the product complex of the gas-phase ligand exchange MoO2(C2H5)Br + Zn(C2H5)2 → MoO2(C2H5)2 + Zn(C2H5)Br, singlet; ωB97X-V; interatomic distance R(Mo-Br) for the bond cleaved during the reaction 3.03 angstrom; Mayer bond order of the Mo–Br bond broken in the reaction 0.37; interatomic distance R(Zn-C) for the bond cleaved during the reaction 4.08 angstrom; Mayer bond order of the Zn–C bond broken in the reaction 0.00; distance between the Mo and C atoms that become bonded in the reaction 2.15 angstrom; Mo-C MBO (bond formed on reaction) 1.06